Computed values

bare Cu(111), thiophene adsorbed, 0.88 nm² cell, gas at 10 Pa
functional: transition-state theory on optB88-vdW//r2SCAN+rVV10
remark: not checked against measurements
log10 θ_mol,eq (fractional, non-reactive) at 250 °C: -6.2